Computed values

| compound | case | method | remark | result |
|---|---|---|---|---|
| bare Mo(110) | reaction [C2H3N3]* + Mo(CO)6 → [C2H3N3]Mo(CO)5* + CO at a full inhibitor layer of 1,2,4-triazole (bound by triazole → C2H3N3*; 2.6 per nm²), 1.54 nm² cell, gas at 10 Pa | transition-state theory on optB88-vdW//r²SCAN+rVV10 | not checked against measurements; from a constrained structure, not a true saddle; with estimated vibrations | log10 of the first-order rate constant for reaction of the adsorbed species, in s⁻¹, at 250 °C 0.5 |
| tetragonal (P42/nmc) HfO2 with Y on 12.5% of the cation sites and compensating vacancies on 3.12% of the O sites, with the dopants clustered on neighbouring sites | stress-free, Hf28Y4O62 cell | r²SCAN+rVV10 | this method missed its lab check; the cell is held, and may deform if free; linear only in small fields; functionals disagree widely | mean static relative permittivity at constant strain 49.7; minimum principal static dielectric constant (clamped, constant strain) 20.4; ε2^S (static, ε1^S ≤ ε2^S ≤ ε3^S, principal values) 51.8; maximum principal value of the clamped static dielectric tensor (constant strain) 76.8 |
| freestanding HfO2 membrane with (111) faces and 5 cation layers, derived from the polar oIII polymorph (Pca2_1) | slab at -1.5% equibiaxial strain, polar axis along [001], coverage of 1 OH⁻ (positive face) and 1 H⁺ (negative face) per 44 Å² | r²SCAN+rVV10 | not checked against measurements | average cation Bader charge in cation layer 1 (counted from the positive polar surface) 2.64 e; average cation Bader charge in cation layer 2 (counted from the positive polar surface) 2.66 e; average cation Bader charge in cation layer 3 (counted from the positive polar surface) 2.66 e; average cation Bader charge in cation layer 4 (counted from the positive polar surface) 2.66 e; average cation Bader charge in cation layer 5 (counted from the positive polar surface) 2.63 e |
| gaseous Ta(SH)3 | name: tris(sulfanyl)tantalum | binary-encounter-Bethe (BEB) theory on Hartree-Fock orbitals with an ωB97M-V threshold | not checked against measurements; Hartree-Fock's electronic state may differ from DFT's; a ground state's spin is unsure | peak electron-impact TICS 16.4 Å²; peak position of the electron-impact ionization cross section 62 eV |
| zircon-type hafnium orthosilicate | N replacing O, in the q = -1 charge state | r2SCAN meta-GGA | - | Bader partial charge q on one silicon atom lying 1.6 Å from the defect center 3.14 e; Bader partial charge q on one hafnium atom lying 2.0 Å from the defect center 2.66 e; Bader partial charge q on one hafnium atom lying 2.1 Å from the defect center 2.68 e; O Bader charge averaged over 2 atoms located 2.5 Å from the center of the defect -1.48 e; O Bader charge averaged over 2 atoms located 2.8 Å from the center of the defect -1.47 e; O Bader charge averaged over 4 atoms located 2.9 Å from the center of the defect -1.48 e |
| 2H-molybdenum(IV) telluride | Zn at an interstitial site | r²SCAN+rVV10 | the spin is unsure; a lower state may be missing | no. of unpaired e⁻ (charge +2) 0.0; no. of unpaired e⁻ (charge +1) 1; no. of unpaired e⁻ (charge 0) 0.0; μ_Zn in the PAW sphere at defect charge state q = +1 0.11 Bohr magnetons |
| Hf0.5Zr0.5O2/SiO2/(001) Si heterostructure | model's 13 Si atoms bonded to four O in the amorphous SiO2 on the channel's lower face in a stack | PBEsol on HSE06 geometries | atoms' shifts narrowly missed their lab check; one small model of the interface; the frozen core made Si's shifts 12% too large in test molecules; includes this model's interface dipole | ⟨ΔEB⟩ of Si 2p (initial state, zero at the mean line inside the Si) 1.55 eV; minimum initial-state ΔBE(Si 2p) vs. mean line in the Si interior 0.78 eV; max initial-state ΔEB(Si 2p) relative to the mean EB inside the Si 2.34 eV |
| substitutional Cl on the O site in amorphous In-Zn-O (In:Zn = 5:1) | on O site, pre-defect bond distances to Zn/In/In = 1.90/2.09/2.22 Å | HSE06 (relaxed in HSE06) | a learned potential made the glass; not checked against measurements; one site in one model | reaction energy for filling the oxygen vacancy with ½Cl2 (charge state 0 → +1, Fermi level at the CBM, negative if favorable) -3.69 eV; reaction energy for filling the oxygen vacancy with ½Cl2 (charge state +2 → +1, Fermi level at the CBM, negative if favorable) -0.77 eV |
| ligand-elimination step Ru(CH2CHCH2)* + O* → Ru* + CH2CHCH2O* on Ru(0001) | - | harmonic transition-state theory on r²SCAN+rVV10//rev-vdW-DF2 | the same calculation in rev-vdW-DF2 missed its lab check on barriers; the saddle is only one stage's, and another may be higher; DFT didn't follow the whole path | base-10 logarithm of the per-site forward rate constant in s⁻¹ at 200 °C and unit coverages -11.6; base-10 logarithm of the per-site forward rate constant in s⁻¹ at 300 °C and unit coverages -7.4; base-10 logarithm of the per-site forward rate constant in s⁻¹ at 400 °C and unit coverages -4.5; log10 of the reverse reaction rate per site in s⁻¹ at unit coverages and 300 °C 2.0 |
| organosilica glass (SiCOH) with Si:CH3 = 3:1 (model composition Si30C10O55H30) | one Xe atom, single-cell bottleneck, center-to-nearest-atom distance 2.05 Å in the pristine glass, closest approach 2.82 Å between Xe and H, evaluated at the transition state | r²SCAN+rVV10 | the glass is a bond-switching model | xenon partial charge from Bader analysis 0.05 e; largest shift in position of a host atom 1.96 Å; energy cost of deforming the glass 0.46 eV |
| ZrO2 in the tetragonal P42/nmc phase with 6.25% scandium and 6.25% vanadium substitution on the cation sublattice | relaxed lattice parameters and positions (zero stress), one Zr28Sc2V2O64 SQS, no configurational averaging | DFT-LDA | the same calculation in r2SCAN+rVV10 missed its lab check; the cell is held, and may deform if free | mean static relative permittivity at constant strain 38.0; minimum principal static dielectric constant (clamped, constant strain) 24.1; ε2^S (static, ε1^S ≤ ε2^S ≤ ε3^S, principal values) 42.6; maximum principal value of the clamped static dielectric tensor (constant strain) 47.5 |
| otherwise uncovered (10-10) surface of AlN | reaction H* + H* → H2(g) (recombinative desorption) at two top atoms that surface each other across a trough (Al-H and N-H), 1.23 nm² supercell | r²SCAN+rVV10 | not checked against measurements | energy of reaction to the separated products 1.38 eV; energy of reaction to the adsorbed products (desorption not included) 1.10 eV; product desorption energy 0.28 eV |